First-principles data

compound & theory & remark & standard deviation over sites beside voids of the effective correlation energy U [eV] \\
\hline
molecule of O2 occupying an interstice of an amorphous InGaZnO4 network quenched at 270 kelvin per picosecond & DFT-r2SCAN & a learned potential made the glass; not checked against measurements, and a related check on crystals missed & 0.35 \\
interstitial O2 molecule in amorphous In-Ga-Zn oxide (In:Ga:Zn = 2:3:1) & DD-PBE0 & a learned potential made the glass; not checked against measurements, and a related check on crystals missed & 0.39 \\